crystal & space group & functional & result \\
\hline
Zr$_{2}$NiGe$_{2}$ & C2/m & r²SCAN & ħω_p (intraband, unscreened) 2.68 eV; minimum unscreened plasma energy over polarizations 2.55 eV; lowest plasmon excitation energy 17.76 eV; solar absorptance at zero transmittance 48 %; visible light transmittance of a 10 nm film 25 %; width of the energy range where the principal components of Re ε differ in sign 0.00 eV \\
Cr2Ni3Rh3 & Pmmm & r²SCAN & ħω_p (intraband, unscreened) 4.84 eV; minimum unscreened plasma energy over polarizations 4.21 eV; lowest plasmon excitation energy 23.09 eV; negative of the ratio of the real to the imaginary part of the permittivity at 633 nm 0.07; solar absorptance at zero transmittance 31 %; visible light transmittance of a 10 nm film 9 % \\
AcIrZn & P6$_{3}$/mmc & r²SCAN & ħω_p (intraband, unscreened) 4.15 eV; minimum unscreened plasma energy over polarizations 4.09 eV; solar absorptance at zero transmittance 42 %; visible light transmittance of a 10 nm film 17 %; ⟨ε$_{2}$^inter⟩ (800–2500 nm) 29 \\
Zr$_{5}$Sn$_{2}$C$_{3}$ & R$\bar{3}$m & r²SCAN & ħω_p (intraband, unscreened) 4.36 eV; minimum unscreened plasma energy over polarizations 2.75 eV; lowest plasmon excitation energy 16.64 eV; solar absorptance at zero transmittance 46 %; visible light transmittance of a 10 nm film 26 %; width of the energy range where the principal components of Re ε differ in sign 0.00 eV \\
Sc$_{2}$RhPd & Fm$\bar{3}$m & r²SCAN & ħω_p (intraband, unscreened) 5.84 eV; lowest plasmon excitation energy 10.72 eV; negative of the ratio of the real to the imaginary part of the permittivity at 633 nm 0.49; solar absorptance at zero transmittance 39 %; visible light transmittance of a 10 nm film 49 %; ⟨ε$_{2}$^inter⟩ (800–2500 nm) 25 \\
Eu$_{3}$CdO & Pm$\bar{3}$m & r²SCAN+rVV10 & ħω_p (intraband, unscreened) 2.92 eV; lowest plasmon excitation energy 8.08 eV; solar absorptance at zero transmittance 52 %; visible light transmittance of a 10 nm film 42 %; ⟨ε$_{2}$^inter⟩ (800–2500 nm) 21 \\
Al2 Pd1 Pt1 Sr1 & P4/nmm & r²SCAN & ħω_p (intraband, unscreened) 4.85 eV; minimum unscreened plasma energy over polarizations 3.57 eV; lowest plasmon excitation energy 12.06 eV; negative of the ratio of the real to the imaginary part of the permittivity at 633 nm 0.95; solar absorptance at zero transmittance 30 %; visible light transmittance of a 10 nm film 36 % \\
BaPd$_{2}$Au$_{3}$ & P6/mmm & r²SCAN & ħω_p (intraband, unscreened) 4.93 eV; minimum unscreened plasma energy over polarizations 4.74 eV; negative of the ratio of the real to the imaginary part of the permittivity at 633 nm 0.28; solar absorptance at zero transmittance 45 %; visible light transmittance of a 10 nm film 32 %; ⟨ε$_{2}$^inter⟩ (800–2500 nm) 16 \\